Calculated properties

Within r²SCAN, TlSrVO<sub>4</sub> (thallium strontium vanadium oxide) [P2<sub>1</sub>2<sub>1</sub>2<sub>1</sub>, no. 19] is found to have a F<sub>vib</sub>(50 K) of 56 meV atom⁻¹, a F<sub>vib</sub>(100 K) of 53 meV atom⁻¹, a F<sub>vib</sub>(200 K) of 36 meV atom⁻¹, a F<sub>vib</sub>(298 K) of 11 meV atom⁻¹, a F<sub>vib</sub>(600 K) of -103 meV atom⁻¹ and a F<sub>vib</sub>(1000 K) of -310 meV atom⁻¹. Within r2SCAN+rVV10, BK<sub>3</sub>S<sub>3</sub> [P2<sub>1</sub>/c, no. 14] is found to have a F<sub>vib</sub>(50 K) of 42 meV atom⁻¹, a F<sub>vib</sub>(100 K) of 37 meV atom⁻¹, a F<sub>vib</sub>(200 K) of 18 meV atom⁻¹, a F<sub>vib</sub>(298 K) of -12 meV atom⁻¹, a F<sub>vib</sub>(600 K) of -143 meV atom⁻¹ and a F<sub>vib</sub>(1000 K) of -375 meV atom⁻¹. Sc2HfS5 [Cmcm] was studied in r²SCAN, where its F<sub>vib</sub>(50 K) equals 39 meV atom⁻¹, its F<sub>vib</sub>(100 K) equals 36 meV atom⁻¹, its F<sub>vib</sub>(200 K) equals 19 meV atom⁻¹, its F<sub>vib</sub>(298 K) equals -7 meV atom⁻¹, its F<sub>vib</sub>(600 K) equals -129 meV atom⁻¹ and its F<sub>vib</sub>(1000 K) equals -349 meV atom⁻¹. HKS [P2<sub>1</sub>/m, no. 11] was studied in r²SCAN, where its F<sub>vib</sub>(50 K) equals 83 meV atom⁻¹, its F<sub>vib</sub>(100 K) equals 79 meV atom⁻¹, its F<sub>vib</sub>(200 K) equals 60 meV atom⁻¹, its F<sub>vib</sub>(298 K) equals 31 meV atom⁻¹, its F<sub>vib</sub>(600 K) equals -93 meV atom⁻¹ and its F<sub>vib</sub>(1000 K) equals -311 meV atom⁻¹. F<sub>5</sub>NiSb [P-1, no. 2] was studied in r2SCAN+U, where its F<sub>vib</sub>(50 K) equals 48 meV atom⁻¹, its F<sub>vib</sub>(100 K) equals 45 meV atom⁻¹, its F<sub>vib</sub>(200 K) equals 31 meV atom⁻¹, its F<sub>vib</sub>(298 K) equals 8 meV atom⁻¹, its F<sub>vib</sub>(600 K) equals -101 meV atom⁻¹ and its F<sub>vib</sub>(1000 K) equals -304 meV atom⁻¹. Gd<sub>4</sub>Ru<sub>6</sub>O<sub>19</sub> (gadolinium ruthenium oxide) [I23, no. 197] was studied in r²SCAN, where its F<sub>vib</sub>(50 K) equals 66 meV atom⁻¹, its F<sub>vib</sub>(100 K) equals 64 meV atom⁻¹, its F<sub>vib</sub>(200 K) equals 55 meV atom⁻¹, its F<sub>vib</sub>(298 K) equals 38 meV atom⁻¹, its F<sub>vib</sub>(600 K) equals -50 meV atom⁻¹ and its F<sub>vib</sub>(1000 K) equals -221 meV atom⁻¹. Within r2SCAN+U, Th2S3-type O<sub>3</sub>Ti<sub>2</sub> is found to have a F<sub>vib</sub>(50 K) of 74 meV atom⁻¹, a F<sub>vib</sub>(100 K) of 73 meV atom⁻¹, a F<sub>vib</sub>(200 K) of 68 meV atom⁻¹, a F<sub>vib</sub>(298 K) of 57 meV atom⁻¹, a F<sub>vib</sub>(600 K) of -13 meV atom⁻¹ and a F<sub>vib</sub>(1000 K) of -160 meV atom⁻¹. Zn<sub>3</sub>BeS<sub>4</sub> (zinc beryllium sulfide) [P-43m, no. 215] was studied in r²SCAN, where its F<sub>vib</sub>(50 K) equals 47 meV atom⁻¹, its F<sub>vib</sub>(100 K) equals 45 meV atom⁻¹, its F<sub>vib</sub>(200 K) equals 32 meV atom⁻¹, its F<sub>vib</sub>(298 K) equals 10 meV atom⁻¹, its F<sub>vib</sub>(600 K) equals -98 meV atom⁻¹ and its F<sub>vib</sub>(1000 K) equals -298 meV atom⁻¹.